Q: What does r²SCAN+rVV10 give for the reaction O-WCl3(OH)* + H2O → O-WCl2(OH)2* + HCl (co-reactant's ligand exchange; following O-H* + WCl5 → O-WCl4* + HCl and then O-WCl4* + H2O → O-WCl3(OH)* + HCl; the grafted W is bonded to one O and one OH of the surface) on α-cristobalite SiO2(101) with 4.9 single Si-OH groups per nm² (1.63 nm² surface cell) (remark: not checked against measurements)?
A: The adsorption energy of the reactant before it reacts (negative values mean binding) is -1.21 eV, the reaction energy from separated reactants to separated products is 0.23 eV, the E_rxn at the most stable site found (separated products vs. separated reactants) is 0.15 eV, the ΔE_rxn from the separated reactants to the adsorbed products, prior to desorption is -0.20 eV and the product desorption energy is 0.43 eV.

Task: estimate the HSE06-D3(BJ)//r²SCAN+rVV10 result for the reaction Al(CH3)3(g) + H* → Al(CH3)2* + CH4(g) (exchange with a surface group; the two bonds swap partners) at a surface Si atom on H-terminated 3C-SiC(001)-(2×1) (1.52 nm² surface cell) (remark: not checked against measurements).
Answer: adsorption energy of the reactant before it reacts (negative values mean binding) -0.63 eV, reaction energy from separated reactants to separated products -0.76 eV, ΔE_rxn from the separated reactants to the adsorbed products, prior to desorption -0.95 eV and product desorption energy 0.19 eV

Q: What does rev-vdW-DF2//r²SCAN+rVV10 give for the reaction Ga-N-H* + Ti(NMe2)4 → Ga-N-Ti(NMe2)3* + HNMe2 (next cycle's ligand exchange; following N-H* + GaMe3 → N-GaMe2* + CH4 and then N-GaMe2* + NH3 → N-GaMe(NH2)* + CH4 and then N-GaMe(NH2)* + NH3 → N-Ga(NH2)2* + CH4; the grafted Ga is bonded to one N and one NH2 of the surface) on β-Si3N4(0001) slab with 6.0 NH2 and 6.0 NH surface sites per nm² (1.50 nm² supercell) (remark: not checked against measurements)?
A: The ΔE_ads of the pre-reaction complex (negative when bound) is -0.72 eV, the reaction energy from separated reactants to separated products is -0.23 eV, the ΔE from infinitely separated reactants to infinitely separated products for the best of the sites tested is -0.50 eV, the energy of the adsorbed products relative to the separated reactants, prior to desorption is -0.47 eV and the gaseous product desorption energy is 0.24 eV.

Task: estimate the r²SCAN+rVV10 result for the etch step (*Ge)2(*GeH)Ge(OH) + HF(g) → (*Ge)2(*GeH)GeF + H2O(g) (HF replacing OH) on (OH + H)/Ge(100)-(2×1) (one pair on each dimer, every OH on the same side of the row) (reacting Ge with initial Ge–O 1.80 Å and Ge–Ge 2.44, 2.45, 2.52 Å, 1.80 Å bond cleaved, 1.28 nm² supercell) (remark: not checked against measurements).
Answer: ΔE_ads prior to reaction (< 0 when bound) -0.82 eV, reaction energy from separated reactants to separated products -0.27 eV, ΔE (separated reactants → adsorbed products) -0.87 eV and desorption energy of the gas-phase product 0.60 eV

Q: What does rev-vdW-DF2//r²SCAN+rVV10 give for the etch step *GaCl + HCl(g) → *GaCl-Cl + H (on 1 Sb) (HCl splitting its H-Cl bond; once the site has reacted with 1 HCl) on clean GaSb(110) (1.58 nm² surface cell) (remark: not checked against measurements)?
A: The ΔE_ads prior to reaction (< 0 when bound) is -0.57 eV.

Q: What does rev-vdW-DF2//r²SCAN+rVV10 give for the etch step H2O2(g) → H2O (near the surface, with no covalent bond to it) + O (on its neighbour Si and a further Si), with the surface's Si-Si parted (the first reaction of H2O2 near the Ge-Si back bond of (*Si)2(*SiH)GeH) on Si0.5Ge0.5(100)-(2×1), with one H on each dimer atom (near the site: one Si atom starts bonded to Si at 2.35, Ge at 2.38, Ge at 2.40, Ge at 2.41 Å, 1.22 nm² cell) (remark: not checked against measurements; one random arrangement of the alloy)?
A: The ΔE_ads before reaction (negative if bound) is -0.27 eV and the energy of the product relative to the separated reactants is -4.76 eV.

Q: What does HSE06-D3(BJ)//r²SCAN+rVV10 with a ωB97M-V cluster correction give for the etch step H(g) → H (on the site's neighbour Si), with none of the surface's bonds parted (the first reaction of H• near the Ge-Si back bond of (*Si)GeH2(OH)) on (111)-oriented silicon in which every top surface atom carries one H atom (1.15 nm² surface cell) (remark: not checked against measurements)?
A: The ΔE_ads prior to reaction (< 0 when bound) is -0.02 eV and the energy change on forming the product from the separated reactants is -0.43 eV.

Q: What does ωB97M-V//r²SCAN+rVV10 give for the ligand transfer F* + Al(CH3)3 → CH3* + AlF(CH3)2, which hands CH3 to a top Hf atom (originally bonded to 6 F; already with 1 CH3 in place of as many F) on (100) HfF4 surface (1.52 nm² surface cell) (remark: not checked against measurements)?
A: The ΔE_ads before reaction (negative if bound) is -1.16 eV, the ΔE_rxn (separated reactants → adsorbed products, before desorption) is -1.48 eV and the overall reaction energy for the lowest-energy surface structure found, separated reactants to separated products is 0.40 eV.

Q: What does r²SCAN+rVV10 give for the reaction N-TaCl4* + H → N-TaCl3* + HCl (ligand's removal by a hydrogen atom; following N-H* + TaCl5 → N-TaCl4* + HCl; the grafted Ta is bonded to one N of the surface) on θ-TaN(0001) terminated by a full layer of NH at the sites of the next N layer (0.89 nm² surface cell) (remark: not checked against measurements; its electronic state is in doubt)?
A: The adsorption energy of the reactant before it reacts (negative values mean binding) is -0.15 eV.

Q: What does r²SCAN+rVV10 give for the reaction H2O(g) + C2H5* → OH* + C2H6(g) (exchange with a surface group; the molecule's H atom bonds to the surface group's C atom, and the rest of the molecule stays on the surface) at a surface Ga atom on otherwise clean (11-20)-oriented GaN surface (adjacent N-H group, surface supercell of 1.14 nm²) (remark: not checked against measurements)?
A: The adsorption energy of the reactant before it reacts (negative values mean binding) is -1.56 eV, the reaction energy from separated reactants to separated products is -0.21 eV, the E_rxn at the most stable site found (separated products vs. separated reactants) is -0.97 eV, the ΔE_rxn from the separated reactants to the adsorbed products, prior to desorption is -0.76 eV and the product desorption energy is 0.55 eV.

Q: What does ωB97M-V//r²SCAN+rVV10 give for the ligand transfer F* + SiCl3(CH3) → Cl* + SiFCl2(CH3), which hands Cl to a top Zr atom (originally bonded to 6 F) on β-ZrF4(100) (1.54 nm² cell) (remark: not checked against measurements)?
A: The ΔE_ads before reaction (negative if bound) is -0.73 eV, the reaction energy from the separated reactants to the separated products is -0.23 eV, the ΔE_rxn (separated reactants → adsorbed products, before desorption) is -0.80 eV and the E_des of the gaseous product is 0.57 eV.

Q: What does HSE06-D3(BJ)//r²SCAN+rVV10 give for the reaction Sb(CH3)3(g) → Sb(CH3)2* + CH3* (dissociative adsorption; Sb(CH3)2 goes to the P atom and CH3 to the Ga atom) at two bonded surface atoms (bare Ga and bare P) on clean GaP(110) (1.25 nm² cell) (remark: not checked against measurements)?
A: The ΔE_ads of the pre-reaction complex (negative when bound) is -1.48 eV and the E(product) − E(separated reactants) is -1.82 eV.

Q: What does HSE06-D3(BJ)//r²SCAN+rVV10 give for the etch step *TiF + HF(g) → *TiF-F + H (on 1 O) (HF splitting its H-F bond) on fluorinated TiO2 anatase (001) with on-top F at 4.7 per nm² (1.28 nm² surface cell) (remark: not checked against measurements)?
A: The ΔE_ads before reaction (negative if bound) is -0.35 eV and the energy of the product relative to the separated reactants is -0.80 eV.

Task: estimate the r²SCAN+rVV10 result for the reaction O-AlEt2* + O3 → O-AlEt(CH2CH2-OOOH)* (oxidant's insertion; following O-H* + AlEt3 → O-AlEt2* + C2H6; the grafted Al is bonded to one O and one OH of the surface) on hydroxyl-covered α-Al2O3(0001) surface bearing 15.3 bridging OH groups nm⁻² (1.37 nm² surface cell) (remark: not checked against measurements; its electronic state is in doubt).
Answer: adsorption energy of the reactant before it reacts (negative values mean binding) -0.58 eV

Q: What does RPBE//r²SCAN+rVV10 give for the reaction H2S(g) → SH* + H* (dissociative adsorption) at two atoms of one trimer (bare As and bare As) on clean (2×2)-reconstructed GaAs(111)B surface (1.66 nm² surface cell) (remark: not checked against measurements)?
A: The adsorption energy of the reactant before it reacts (negative values mean binding) is 0.03 eV.

Task: estimate the HSE06-D3(BJ)//r²SCAN+rVV10 result for the etch step NF3(g) → F (on 1 Ni) + NF2 (on 1 Ni) (NF3 breaking its N-F bond) on pristine NiO(100) surface (1.38 nm² surface cell) (remark: not checked against measurements; no Hubbard U).
Answer: ΔE_ads before reaction (negative if bound) -0.28 eV and energy of the product relative to the separated reactants 0.36 eV

Task: estimate the r²SCAN+rVV10 result for the reaction Zn(C2H5)2(g) → ZnC2H5* + C2H5* (dissociative adsorption; ZnC2H5 goes to the N atom and C2H5 to the Al atom) at two bonded surface atoms (bare Al and bare N) on clean AlN(11-20) (1.07 nm² cell) (remark: not checked against measurements).
Answer: ΔE_ads of the pre-reaction complex (negative when bound) -2.32 eV

Q: What does rev-vdW-DF2//r²SCAN+rVV10 give for the ligand transfer F* + Sn(CH3)4 → CH3* + SnF(CH3)3, which hands CH3 to a top Zn atom (originally bonded to 4 F and 1 O) on fluorinated ZnO(10-10) in the wurtzite structure, 11.9×10¹⁴ F/cm² (1.34 nm² surface cell) (remark: not checked against measurements; the surface is metastable, as it has a lower form)?
A: The ΔE_ads before reaction (negative if bound) is -0.37 eV, the reaction energy from the separated reactants to the separated products is 0.39 eV, the ΔE_rxn (separated reactants → adsorbed products, before desorption) is -0.40 eV, the E_des of the gaseous product is 0.79 eV and the overall reaction energy for the lowest-energy surface structure found, separated reactants to separated products is 0.16 eV.

Q: What does rev-vdW-DF2//r²SCAN+rVV10 give for the reaction TaCl5 → TaCl4* + Cl* (dissociative adsorption) on bare Co(0001) facet (0.84 nm² surface cell) (remark: not checked against measurements)?
A: The adsorption energy of the reactant before it reacts (negative values mean binding) is -2.66 eV, the E(product) − E(separated reactants) is -2.94 eV and the reaction energy at the most stable site found, from separated reactants to product is -3.16 eV.

Q: What does rev-vdW-DF2//r²SCAN+rVV10 give for the reaction In(CH3)3(g) → In(CH3)2* + CH3* (dissociative adsorption) at the two atoms of one dimer (bare As and bare As) on clean AlAs(001) c(4×4)β (dimer at the middle position of its block, surface cell of 1.28 nm²) (remark: not checked against measurements)?
A: The ΔE_ads of the pre-reaction complex (negative when bound) is -0.52 eV and the reaction energy from the separated reactants to the product, at the best site found is -1.43 eV.

Task: estimate the HSE06-D3(BJ)//r²SCAN+rVV10 result for the etch step *InCl + HCl(g) → *InCl-Cl + H (on 1 P), where Cl is shared with In (HCl splitting its H-Cl bond; once the site has reacted with 1 HCl) on bare InP(110) (1.47 nm² cell) (remark: not checked against measurements).
Answer: ΔE_ads before reaction (negative if bound) -0.78 eV

Task: estimate the rev-vdW-DF2//r²SCAN+rVV10 result for the reaction GeH2(g) + Cl* → GeH2Cl* (insertion in a surface bond) at a surface Sn atom next to Ge on Ge(001)-(2×1)-Cl surface (2.56 nm² surface cell) (remark: not checked against measurements).
Answer: adsorption energy of the reactant before it reacts (negative values mean binding) -1.33 eV and E(product) − E(separated reactants) -2.09 eV

Q: What does ωB97M-V//r²SCAN+rVV10 give for the ligand transfer F* + AlCl(CH3)2 → CH3* + AlFCl(CH3), which hands CH3 to a top In atom (originally bonded to 3 O and 3 F) on fluorinated In2O3(111) surface of the bixbyite phase at a F coverage of 3.4 nm⁻² (1.78 nm² surface cell) (remark: not checked against measurements; the reagent may bind far more strongly at the surface's O)?
A: The ΔE_ads before reaction (negative if bound) is -2.33 eV.

Task: estimate the r²SCAN+rVV10 result for the etch step CH3F(g) → CH3 (on 2 Ag) + F (on 3 Ag) (CH3F breaking its C-F bond) on bare Ag(111) (1.15 nm² cell) (remark: not checked against measurements).
Answer: ΔE_ads before reaction (negative if bound) -0.26 eV and energy of the product relative to the separated reactants -0.07 eV